Computed values

compound; symmetry; theory; remark; heat of formation [eV atom⁻¹]
ZrCuPdAu; #47; r2SCAN; -; -0.3
SnWS4; #160; MACE-MPA-0 (machine-learned potential); doubtful: it includes the strain energy of another functional's geometry; -0.3
Pd4Pt2Ge3; #38; r2SCAN; -; -0.5
InGa6P5As2; R3m; r2SCAN; -; -0.5